Computed values

Tb2Mg3Si3O12 in Iba2
functional: DFT (r2SCAN)
remark: 4f moments left out
net magnetization: 0.0 μ_B/atom

Sc2Ir3AuZn2 in P4/mmm
functional: DFT (PBEsol)
net magnetization: 0.0 μ_B/atom

ZrSnN2 in R3m
functional: DFT (r2SCAN)
net magnetization: 0.0 μ_B/atom

Lu2CBr2 in R-3m
functional: HSE06+D3
net magnetization: 0.0 μ_B/atom

La2C2I in P3121
functional: DFT (r2SCAN)
net magnetization: 0.0 μ_B/atom

Ho4O5Cl2 in R-3m
functional: r2SCAN+D4
remark: 4f moments left out
net magnetization: 0.0 μ_B/atom

Ba2GaGe3F2 in P-4m2
functional: DFT (PBEsol)
net magnetization: 0.0 μ_B/atom

BeCrO4 in P3121
functional: DFT (r2SCAN)
net magnetization: 0.0 μ_B/atom